Computed values

[r2SCAN ΔSCF on r2SCAN+rVV10 geometries] surface-hydroxylated m-HfO₂(-111) (2.3 OH_t and 2.3 OH_br per nm²), Cl atom (in Cl5W; bonded to W; Cl-W 2.28 Å; one of 2 alike) of reacted WCl6 (split into Cl5W (on Hf and O) and Cl (on Hf)), adsorbed at a surface density of 0.76 × 10¹⁴ per cm² (remark: its lab check passed, but had no case like this; other products may be lower; less sure, as electrons probably drifted into a level that the hole pulls down): Cl 2p3/2 BE (vs. E_vac of the adsorbate-free surface, one-point calibration to experiment) = 204.38 eV
[HSE06 on r2SCAN geometries] amorphous GaZnO_x (Ga/Zn = 1/5), Zn atom (bonded to 4 O at 1.93 to 2.06 Å), defect-free, melt-quenched sample 5 (remark: such values missed their lab check; a learned potential made the glass): C_Q(⁶⁷Zn) = 14.0 MHz
[rev-vdW-DF2] reaction H2O2* → 2 OH* on Ir(111) precovered with 1.9 hfac per nm², 1.61 nm² cell, hfac: hexafluoroacetylacetonate (remark: this method missed its lab check on clean surfaces' barriers; the layer rearranges into a higher form than its reference, and a lower one may exist; the saddle has no imaginary mode on a rigid slab; the saddle is mainly another motion than the bond's breaking): reverse E_a relative to isolated adsorbed products = 2.31 eV
[hybrid DFT (HSE06)] a Ga dangling bond (backed by three N) near the interface of SiO2 on GaN(1-100), 0.7 Å into the GaN from interface 2, total charge +1, reaction: Ga-H + H on an anion → bare Ga + H2 (remark: one path at one site in one model; the reactants have a lower arrangement; not checked against measurements): energy of the initial structure minus the summed energies of a lone neutral dangling bond, a gas-phase H₂ molecule and a hole at the GaN VB maximum = -2.60 eV
[ωB97X-D3(BJ)] the transition state of the gas-phase protolysis SiHI2OH + H2O → SiI2(OH)2 + H2, singlet path: H···H distance (forming bond) = 1.13 Å, forming-bond H-H bond order (Mayer) = 0.35
[LAK on r2SCAN geometries] amorphous In-Ga oxide (In:Ga = 1:5), Ga atom (bonded to 4 O; to 5 O without the defect; 2.72 Å from the defect) at interstitial H (charge +1; as a hydroxyl; nearest metals Ga at 2.3 Å, Ga at 2.5 Å, Ga at 2.6 Å, Ga at 2.7 Å and Ga at 2.9 Å) (remark: such values missed their lab check; a learned potential made the glass; the sign means little, as η is near 1): ⁷¹Ga quadrupolar coupling constant C_Q = 21.3 MHz
[r2SCAN on r2SCAN+rVV10 geometries] clean Ta(110), reacted Si2Cl6 (split into ClSi (on Ta), 5 × Cl (on Ta) and Si (on Ta)), adsorbed at a surface density of 0.81 × 10¹⁴ per cm² (remark: other products may be lower): work function of the adsorbate-covered surface = 4.78 eV
[r2SCAN+rVV10 with HSE06 band edges] wurtzite CdSe (P6₃mc), substitutional Te impurity at the Se site: only stable charge state = 0.00 e
[r2SCAN molecular dynamics] O₂Si, Si PKA, α-quartz type, PKA coordinated by 4 O, 180-atom supercell, 0 K, recoil direction [-0.06 -0.94 1 0.29], 48° from the direction to a bonded neighbor, impact parameter 1.2 Å with the O atom 1.1 Å ahead: max. KE of any other atom (E_PKA = 35.7 eV) = 2.7 eV
[PBEsol on HSE06 geometries] monoclinic ZrO2 (P21/c), Tc on Zr's site, charge -3, spin 1, about C1 symmetry, nucleus: Tc with 4 O at 1.98 to 2.13 Å and 2 Zr at 2.71 to 2.75 Å, part of the defect and with the most spin (remark: this charge is never the stable one; the ground state is unsure): local spin population from Voronoi analysis = 1.667 electrons
[DFT (r2SCAN)] NZr (Fm-3m), vacancy-assisted Hf migration, substitutional on the Zr site, paired with V_Zr (remark: this method missed its lab check): E_a for diffusion at constant c_v = 4.47 eV
[RPBE//r2SCAN+rVV10] clean GaN(10-10), reaction PH3(g) → PH2* + H* (dissociative adsorption; PH2 goes to the Ga atom and H to the N atom) at two top atoms that face each other across a trough (bare Ga and bare N), 1.32 nm² cell (remark: not checked against measurements): adsorption energy of the reactant before it reacts (negative values mean binding) = -0.42 eV, reaction energy with the separated reactants as the zero of energy, to the product = -1.28 eV